First-principles data

PtPdLa2O5 [#10] was studied in r²SCAN, where its calculated band gap equals 1.57 eV.